DFT results

an O vacancy near the interface of nitrided SiO2 on the polar faces of 4H-SiC (2.3 Å into the amorphous SiO2 from interface 1, the Si face, (0001), of 4H-SiC against nitrided SiO2, total charge 0, reaction: among the atoms of Si-Si + HF, a step that breaks Si-Si and F-H and forms Si-H, Si-H and Si-F) was studied in HSE06 (remark: one path at one site in one model; not checked against measurements), where its initial-state energy relative to the isolated neutral site and gas-phase HF equals 0.28 eV and its energy of the final state with respect to the neutral site plus free HF equals 0.49 eV. the reaction Rh(CH2CHCHCH2)(Cp)* → Rh(CH2CHCCH2)(Cp)* + H* on Rh(211) precovered with 7.9 NH per nm² (slab area 1.78 × 10⁻¹⁴ cm² per cell) was studied in RPBE//rev-vdW-DF2 (remark: the reactant is unbound in this method, so this means little), where its barrier height from the adsorbed reactant to the transition state equals 2.39 eV. Within rev-vdW-DF2, AlH(CH3)2 adsorbed on the Al/Co-terminated (110) surface of CoAl precovered with Al at 14.3 nm⁻² (slab area 0.91 × 10⁻¹⁴ cm² per cell) (remark: it may split as it lands) is found to have a nearest-neighbour distance from adsorbate Al to surface Al of 2.64 Å, a shortest interfacial C–Al bond, adsorbate C to surface Al of 2.27 Å, a shortest interfacial H–Al bond, adsorbate H to surface Al of 1.74 Å, a maximum Al-C bond length within the adsorbate of 2.12 Å and an Al-H bond length of the adsorbed species of 1.80 Å. Within harmonic transition-state theory on r2SCAN+rVV10//rev-vdW-DF2, the reaction Ni(Me-amd)* → Ni* + Me-amd* on Al-terminated NiAl(100) (Me-amd: N,N'-dimethylacetamidinate) (remark: the same calculation in rev-vdW-DF2 missed its lab check on barriers; an earlier saddle may be higher) is found to have a log10 of the forward rate constant in s⁻¹ at 200 °C of 7.3, a log10 of the forward rate constant in s⁻¹ at 300 °C of 8.4, a log10 of the forward rate constant in s⁻¹ at 400 °C of 9.1 and a log10 of the reverse rate constant in s⁻¹ at 300 °C, per site at unit coverages of 7.4.